Within GAM, CrMnPd$_6$ (#123) is found to have a magnetic moment of 0.98 μB per atom.